First-principles data

## Cu2CrS4 (I-42m, tetragonal), at a pressure of 2 GPa
r2SCAN+rVV10 results
volume strain ε_V: -5.401 %

## ordered Sc0.25In0.25Al0.5N (R-3m, rhombohedral), at a pressure of 7.5 GPa
DFT (r2SCAN) results
volume strain ε_V: -2.991 %

## Pt3Se4Te2 (P3m1, trigonal), at a pressure of 0.5 GPa
r2SCAN+D3(BJ) results
volume strain ε_V: -1.185 %

## LuHAt2 (P6_3/mmc, hexagonal), at a pressure of 1 GPa
HSE06+D3 results
volume strain ε_V: -4.819 %

## CuGa3As2Se2 (P-4m2, tetragonal), at a pressure of 4.5 GPa
hybrid DFT (HSE06) results
volume strain ε_V: -5.587 %

## GaAl2P2As (P3m1, trigonal), at a pressure of 1 GPa
DFT (r2SCAN) results
volume strain ε_V: -1.157 %

## ordered Cs0.5K0.5Br (R-3m, rhombohedral), at a pressure of 1 GPa
hybrid DFT (HSE06) results
volume strain ε_V: -6.646 %

## ZnSiN2 (P3m1, trigonal), at a pressure of 12 GPa
DFT (r2SCAN) results
volume strain ε_V: -5.434 %

## Na3HgF6 (R3), at 16 GPa
DFT (r2SCAN) results
volume strain ε_V: -22.06 %

## HfTa2N (P4/nmm, tetragonal), at a pressure of 6 GPa
DFT (r2SCAN) results
volume strain ε_V: -2.524 %

## ferroelectric LiTaO3, at a pressure of 5 GPa
DFT (r2SCAN) results
volume strain ε_V: -3.406 %

## AgPN2 (I-42d), at 8 GPa
DFT (r2SCAN) results
volume strain ε_V: -3.651 %

## SiCl3 (R-3, rhombohedral), at a pressure of 8 GPa
HSE06+D3 results
volume strain ε_V: -32.87 %

## Mg3BN3 (P4/mmm, tetragonal), at a pressure of 12 GPa
DFT (r2SCAN) results
volume strain ε_V: -7.741 %

## Mg2AuGaSe4 (I-42m, tetragonal), at a pressure of 8 GPa
hybrid DFT (HSE06) results
volume strain ε_V: -10.69 %

## Sb2S2Se (R-3m, rhombohedral), at a pressure of 2 GPa
HSE06+D3 results
volume strain ε_V: -5.718 %

## ordered AlP0.5Sb0.5 (R3m, rhombohedral), at a pressure of 2 GPa
DFT (r2SCAN) results
volume strain ε_V: -2.724 %

## Al3NPAs (P3m1, trigonal), at a pressure of 8 GPa
DFT (r2SCAN) results
volume strain ε_V: -6.758 %

## MgCd5S2Te4 (P3m1, trigonal), at a pressure of 1.5 GPa
hybrid DFT (HSE06) results
volume strain ε_V: -3.174 %

## GaSb3STe5 (R3m, rhombohedral), at a pressure of 4 GPa
r2SCAN+rVV10 results
volume strain ε_V: -8.486 %

## ZrMn2O6 (P-31m, trigonal), at a pressure of 5 GPa
hybrid DFT (HSE06) results
remark: not the ground state
volume strain ε_V: -1.997 %

## ordered Sc0.5Al0.5N (R3m, rhombohedral), at a pressure of 6 GPa
DFT (r2SCAN) results
volume strain ε_V: -3.267 %

## ordered PbS0.5Se0.5 (I4_1/amd, tetragonal), at a pressure of 3 GPa
hybrid DFT (HSE06) results
volume strain ε_V: -4.884 %

## PCl3 (P6_3, hexagonal), at a pressure of 0.5 GPa
HSE06+D3 results
volume strain ε_V: -9.247 %

## AlB4N5 (I-4m2), at 10 GPa
DFT (r2SCAN) results
volume strain ε_V: -2.766 %

## ordered In0.5Al0.5N (P3m1, trigonal), at a pressure of 6 GPa
DFT (r2SCAN) results
volume strain ε_V: -3.287 %

## BeO (P6_3/m, hexagonal), at a pressure of 3 GPa
DFT (r2SCAN) results
volume strain ε_V: -1.626 %

## Cd4SnS5 (I4/mmm, tetragonal), at a pressure of 2 GPa
DFT (r2SCAN) results
volume strain ε_V: -2.516 %

## Ti3MnFe2 (P4/mmm, tetragonal), at a pressure of 8 GPa
DFT (r2SCAN) results
volume strain ε_V: -4.080 %

## HfRu2B2 (I4/mmm, tetragonal), at a pressure of 4 GPa
DFT (r2SCAN) results
volume strain ε_V: -1.499 %

## RbPbSbCl6 (P312, trigonal), at a pressure of 0.5 GPa
DFT (r2SCAN) results
volume strain ε_V: -4.321 %

## GaAl2P3 (P3m1, trigonal), at a pressure of 0.5 GPa
DFT (r2SCAN) results
volume strain ε_V: -0.547 %